First-principles data

Within r2SCAN+rVV10, Rb2CaSe2 (space group Ibam, #72) is found to have a theoretical bandgap of 2.67 eV.
Within GW (G₀W₀@r2SCAN), Ca2Ga2O5 (space group Ima2, #46) is found to have a theoretical bandgap of 4.79 eV.
Lu2MnS4 (space group Fd-3m) was studied in HSE06 hybrid DFT, where its theoretical bandgap equals 2.65 eV.
Within r2SCAN meta-GGA, La4MgPd15 (space group P4/mmm, #123) is found to have a theoretical bandgap of 0.00 eV.
Within HSE06 hybrid DFT, KSeO2F (space group P21/m) is found to have a theoretical bandgap of 4.88 eV.
CaLa3Co (space group C2/m, #12) was studied in r2SCAN meta-GGA, where its theoretical bandgap equals 0.00 eV.
MgNiIrIn (space group F-43m, #216) was studied in r2SCAN meta-GGA, where its theoretical bandgap equals 0.00 eV.
Within r2SCAN meta-GGA, Sr2UVS6 (space group P-1, #2) is found to have a theoretical bandgap of 0.17 eV.
Within HSE06 hybrid DFT, LiPbWF8 (space group I-4) is found to have a theoretical bandgap of 3.12 eV.
Within HSE06 hybrid DFT, BaIn2ZrCl8 (space group P2/m) is found to have a theoretical bandgap of 2.65 eV.
Within GW (G₀W₀@r2SCAN), Mg2HgCdSe4 (space group I-42m, #121) is found to have a theoretical bandgap of 2.38 eV.
Within HSE06 hybrid DFT, BaScO(AsO4) (space group C2/c, #15) is found to have a theoretical bandgap of 4.79 eV.